crystal & space group & theory & bulk modulus B [GPa] \\
\hline
Pb2Ru & I4/mcm & DFT-HSE06 & 104 \\